Computed values

HSE06 gives Fr2NbSeBr5 [I4mm, no. 107] an atomic volume of 38.6 Å³/atom.